DFT results

| Crystal | Symmetry | System | Theory | Result |
|---|---|---|---|---|
| tetragonal Au1 Pd6 Pt1 | P4/mmm | - | SOGGA | near-Fermi-level density of states (DOS, window half-width ≈ 0.2 eV) 1.790 states/eV per atom |
| beta-MoSi2 | P6_222 | +3% uniaxial strain along [0001], other dimensions held | mBJ | calculated lowest direct bandgap 0.664 eV |